Q: What does HSE06 ΔSCF on r²SCAN+rVV10 geometries give for a surface Al atom (bonded to 4 O, and to N of the adsorbate; 1.5 Å below the adsorbate-free surface's top heavy atom) beside intact adsorbed NH on amorphous Al2O3 with 7.2 OH per nm² (coverage 0.90 per nm²) (remark: one small patch, and a learned potential made the glass; the surface is metastable, as it has a lower form; at best metastable, as a reacted form is lower; a bond of the surface opens)?
A: The Al 2p3/2 binding energy shift relative to the substrate peak is 0.77 eV.